When Tl₂MnPdF₆ (Fm-3m) is calculated with r²SCAN+U, the largest atomic moment is 4.10 μB, the magnetisation is 0.23 T and the lead of parallel spins over the best other order is -192 meV per magnetic atom.
When LiFeP₂S₆ (C2) is calculated with r²SCAN+rVV10, the largest atomic moment is 3.77 μB, the magnetisation is 0.00 T and the lead of parallel spins over the best other order is -43 meV per magnetic atom.
When RbNi₄O₆ (R-3m) is calculated with r²SCAN+rVV10, the largest atomic moment is 0.34 μB, the magnetisation is 0.08 T, the size of the spin polarisation at Fermi level is 100 % and the lead of parallel spins over the best other order is 0.0 meV per magnetic atom.
We ran r2SCAN on K₂NaCrAs₂ (Ibam) and found that its largest atomic moment is 3.16 μB, its magnetisation is 0.21 T, its size of the spin polarisation at Fermi level is 100 % and its lead of parallel spins over the best other order is 3 meV per magnetic atom.
We ran r²SCAN+rVV10 on TlCrS₂ (P-3m1) and found that its largest atomic moment is 2.79 μB, its magnetisation is 0.00 T and its lead of parallel spins over the best other order is -2 meV per magnetic atom. As measured, TlCrS2 (phase not stated) has a saturation moment per atom of 0.497 μB (powder, 3 K).
We ran r2SCAN on FeNiSi2 (P21) and found that its largest atomic moment is 0.86 μB and its lead of parallel spins over the best other order is -18 meV per magnetic atom.
We ran PBE on Ba2CuWO6 (I4/m) and found that its largest atomic moment is 0.59 μB, its magnetisation is 0.08 T, its size of the spin polarisation at Fermi level is 27 % and its lead of parallel spins over the best other order is 0.0 meV per magnetic atom.
We ran r²SCAN+U on CuMn₂O₄ (Imma) and found that its largest atomic moment is 3.97 μB, its magnetisation is 1.09 T and its lead of parallel spins over the best other order is 25 meV per magnetic atom.
When half-Heusler MnPdSb (F-43m) is calculated with r2SCAN, the largest atomic moment is 4.18 μB, the magnetisation is 0.82 T, the size of the spin polarisation at Fermi level is 37 % and the lead of parallel spins over the best other order is 110 meV per magnetic atom. Experimentally, it has an ordered moment of 3.95 μB (half-Heusler, for Mn, spin moment only, XMCD sum rules) and a saturation moment per atom of 1.32 μB (C1b).
When CsMnCl₃ (R-3m) is calculated with r²SCAN+rVV10, the largest atomic moment is 4.40 μB, the magnetisation is 0.00 T and the lead of parallel spins over the best other order is -48 meV per magnetic atom.
We ran r2SCAN on Mn2Fe2N (P4/mmm) and found that its largest atomic moment is 3.08 μB, its magnetisation is 2.46 T, its size of the spin polarisation at Fermi level is 40 % and its lead of parallel spins over the best other order is 63 meV per magnetic atom.
We ran r²SCAN+U on TlSr₂MnO₅ (Ima2) and found that its largest atomic moment is 3.15 μB, its magnetisation is 0.00 T and its lead of parallel spins over the best other order is -77 meV per magnetic atom.
When CoScI₄F (P-42c) is calculated with r²SCAN+U, the largest atomic moment is 2.62 μB, the magnetisation is 0.00 T and the lead of parallel spins over the best other order is -1 meV per magnetic atom.
When Na₂Fe₅O₉ (P-3m1) is calculated with r2SCAN, the largest atomic moment is 3.66 μB, the magnetisation is 0.00 T, the size of the spin polarisation at Fermi level is 0.0 % and the lead of parallel spins over the best other order is -305 meV per magnetic atom.
We ran PBE on Mn₂TeO₆ (Pmn2₁) and found that its largest atomic moment is 2.23 μB, its magnetisation is 0.00 T and its lead of parallel spins over the best other order is -20 meV per magnetic atom.
We ran r2SCAN on CuRuO₃ (C2) and found that its largest atomic moment is 0.89 μB and its magnetisation is 0.00 T.
We ran r2SCAN on Hf₂Co₅NiB₂ (P4/mbm) (remark: the magnetic order is undecided) and found that its largest atomic moment is 0.93 μB, its magnetisation is 0.17 T, its size of the spin polarisation at Fermi level is 49 % and its lead of parallel spins over the best other order is -8 meV per magnetic atom.
We ran r²SCAN+U on MgMn3Fe8O16 (R3m) and found that its largest atomic moment is 3.97 μB, its magnetisation is 0.57 T and its lead of parallel spins over the best other order is -186 meV per magnetic atom.
When Cu2IO6 (P2/m) is calculated with r²SCAN+rVV10, the largest atomic moment is 0.94 μB, the magnetisation is 0.00 T and the lead of parallel spins over the best other order is -24 meV per magnetic atom.
We ran r²SCAN+U+rVV10 on SrMn2O4 (P21/m) and found that its largest atomic moment is 3.28 μB, its magnetisation is 0.00 T and its lead of parallel spins over the best other order is -52 meV per magnetic atom.
We ran r²SCAN+U on Na₂MnRuO₄ (C2/m) (remark: the magnetic order is undecided) and found that its largest atomic moment is 4.10 μB, its magnetisation is 0.39 T and its lead of parallel spins over the best other order is -110 meV per magnetic atom.
When CoFeF₆ (P-1) is calculated with r²SCAN+U, the largest atomic moment is 4.06 μB, the magnetisation is 0.00 T and the lead of parallel spins over the best other order is -146 meV per magnetic atom.
We ran r2SCAN on MnTaN₂ (Cmcm) and found that its largest atomic moment is 3.44 μB, its magnetisation is 0.00 T, its size of the spin polarisation at Fermi level is 0.0 % and its lead of parallel spins over the best other order is -47 meV per magnetic atom.
When YCr₂Si₂ (I4/mmm) is calculated with r2SCAN, the largest atomic moment is 2.89 μB, the magnetisation is 0.00 T, the size of the spin polarisation at Fermi level is 0.0 % and the lead of parallel spins over the best other order is -331 meV per magnetic atom.